{"formula": "hexagonal Ag3Au2Y3 (10-10) surface", "sg": "P-62m", "case": "t_film = 12.8 Å", "xc": "WC", "average DOS within approximately ±0.2 eV of the Fermi level [states/eV per atom]": 0.812}
{"formula": "orthorhombic Hf2O", "sg": "Pnnm", "xc": "r2SCAN", "average DOS within approximately ±0.2 eV of the Fermi level [states/eV per atom]": 0.270}
{"formula": "monoclinic SbSc3Se2", "sg": "C2/c", "case": "Te substitutional on Se (site 1 of 2), 1 of 12 replaced", "xc": "optB88-vdW", "remark": "doubtful: it includes the strain energy of another functional's geometry", "substitutional energy [eV]": 0.9}
{"formula": "cubic Mn4TaZn", "sg": "F-43m", "case": "neutral Zn-on-Ta antisite defect, 24 atoms per supercell, pure elements as reference", "xc": "LDA", "remark": "doubtful: it includes the strain energy of another functional's geometry", "ΔE_f [eV]": 2.3}